First-principles data

hexagonal RbZnP (P$\bar{6}$m2, #187) by PET-MAD-S 1.6 (machine-learned potential) → modulus of rigidity (Hill average) 29.05 GPa, polycrystalline Young's modulus (Hill) 70.56 GPa, C$_{11}$ 114.0 GPa, C$_{12}$ 26.99 GPa, C$_{13}$ 11.48 GPa, C$_{33}$ 63.00 GPa
monoclinic CrPd$_{2}$Cu$_{6}$ (C2/m, #12) by MACE-MPA-0 (machine-learned potential) → modulus of rigidity (Hill average) 47.93 GPa, polycrystalline Young's modulus (Hill) 128.6 GPa, Voigt-Reuss-Hill Poisson ratio ν$_{VRH}$ 0.342, longitudinal wave velocity of the polycrystalline aggregate 4.694 km s⁻¹, shear sound speed (polycrystalline) 2.300 km s⁻¹, Debye characteristic temperature from elastic data 325.8 K